Computed values

Calculations on a defect pair of Ga substituting for Al and Li substituting for Al in 2H-AlN (defect charge of -2) with r²SCAN yield a q$_{Bader}$(Al) for one atom 3.8 Å from the defect center of 2.41 e and an average partial charge from Bader analysis of 2 aluminum atoms 4.4 Å away from the defect center of 2.41 e. With r²SCAN on r²SCAN+rVV10 geometries, we obtain for a surface Al atom (bonded to 3 O, and to N of the adsorbate; 0.6 Å above the adsorbate-free surface's top heavy atom) beside the adsorbed product of the step NH3 → NH2* + H* (NH3 dissociates at a bond to H) on clean (0001)-oriented α-Al$_{2}$O$_{3}$ surface (adsorbed at a surface density of 0.73 × 10¹⁴ per cm²) (remark: the product may have lower forms) a ground-state Bader charge of Al of 2.47 e and a q$_{Bader}$(Al) with the core hole (hole charge included) of 2.94 e.